First-principles data

Ti [Fm-3m]; DFT-PBEsol; DOS near EF (about ±0.2 eV) 1.645 states/eV per atom; mean carrier speed at the Fermi energy 3.571 10⁵ m/s; polycrystalline shear modulus in the Voigt-Reuss-Hill approximation 38.02 GPa; polycrystalline Young's modulus (Hill) 102.7 GPa; single-crystal elastic constant C11 139.9 GPa; single-crystal elastic constant C12 101.5 GPa; vs experiment: Ti (P63/mmc): shear modulus 42 GPa (293 K), Young's modulus 110 GPa (approximate)
Nb₆Fe₇ mu phase; DFT-r2SCAN; DOS near EF (about ±0.4 eV) 0.914 states/eV per atom; degree of spin polarisation around EF 10.71 %; maximum local spin moment 2.727 Bohr magnetons